## amorphous SiO₂ with 4.1 OH per 100 Å² of surface, reaction C5H9O2* + H2O → tBuCOOH + OH* at a full inhibitor layer of pivalic acid (bound by tBuCOOH + OH* → C5H9O2* + H2O; 2.8 per nm²), supercell area 1.45 nm², p_gas = 10 Pa
transition-state theory on r2SCAN+rVV10 results
remark: this method missed its lab check on layers' densities and losses; one patch of a glass that a learned potential made; the slab has a lower form
Arrhenius activation energy for product desorption into the gas phase at 250 °C: 0.55 eV
log10 of the attempt frequency for desorption of the volatile product in s⁻¹ at 250 °C: 16.6
log10 k in s⁻¹ for the product desorption step at 250 °C: 11.4

## substitutional N at the O site in low-density amorphous InGaZnO₄ (ρ = 5.53 g/cm³), site: O, original coordination: 2 Ga (1.81, 1.90 Å) + 1 In (2.14 Å), Fermi level: CBM, reference states: ½N₂ and ½O₂
DD-PBE0 results
remark: a learned potential made the glass; not checked against measurements, and a related check on crystals missed; one site in one model
formation energy of the defect in the +1 charge state: 6.51 eV
formation energy of the defect in the -1 charge state: 3.64 eV

## dissociation step *Hf(HI)(NH) → *Hf(NH) + *HI on the (100) facet of HfN terminated by both Hf and N
harmonic transition-state theory on optB88-vdW//rev-vdW-DF2 results
remark: the same calculation in rev-vdW-DF2 missed its lab check on barriers; the program warned about an electronic state; freeing the products takes more than this barrier; a reactant or product has no intact minimum; further bonds break past the saddle
log10(kf/s⁻¹) at 200 °C: 8.3
log10(kf/s⁻¹) at 300 °C: 9.1
log10(kf/s⁻¹) at 400 °C: 9.6

## Mo(110) (clean surface), reaction HfCp2Cl2 → C10H9Cl2Hf* + H* (by C-H scission; HfCp2Cl2 = dichlorobis(cyclopentadienyl)hafnium), supercell area 1.12 nm², p_gas = 10 Pa
transition-state theory on optB88-vdW//r2SCAN+rVV10 results
remark: r2SCAN+rVV10 missed its lab check on sticking probabilities; from a constrained structure, not a true saddle; with estimated vibrations
base-10 logarithm of the per-site net rate in s⁻¹ at 150 °C, assuming no competing reactions: 4.1
base-10 logarithm of the per-site net rate in s⁻¹ at 250 °C, assuming no competing reactions: 4.1
base-10 logarithm of the per-site net rate in s⁻¹ at 350 °C, assuming no competing reactions: 4.0
base-10 logarithm of the per-site net rate in s⁻¹ at 450 °C, assuming no competing reactions: 4.0